With DFT (r2SCAN), we obtain for an In atom (bonded to 5 O at 2.07 to 2.21 Å) in a-InGaZnO4 at a low density of 5.53 g/cm³ (pristine structure from quench run 7) (remark: such values missed their lab check, which had only other elements; a learned potential made the glass) a ¹¹⁵In quadrupole coupling C_Q (eQV_zz/h) of 410 MHz and a ηQ of 0.21.
With rev-vdW-DF2 on r²SCAN+rVV10 geometries, we obtain for one H2 molecule in densified a-SiO2 (most favorable site in one cell, center to nearest glass atom 2.7 Å before insertion, shortest contact after insertion 2.47 Å for H–O) (remark: not checked against measurements; the glass is a bond-switching model) an E_sol (vs. free gas, < 0 if bound) of -0.08 eV.